Calculated properties

Formula & Space group & Method & Energy below which phonons contribute half of the electrical resistivity at 77 K [meV] \\
\hline
NdCoSi2 & #63 & r2SCAN & 10 \\
Sc5Ru4Pd & #123 & r2SCAN & 16 \\
D019 WIr3 & P63/mmc & PBEsol + SOC & 18 \\
PdTi2S4 & #12 & r2SCAN & 8.4 \\
YSn2 & #63 & PBEsol + SOC & 11 \\
La4Pd12Cu & #229 & r2SCAN & 7.9 \\
alpha-tungsten diphosphide & - & r2SCAN & 18 \\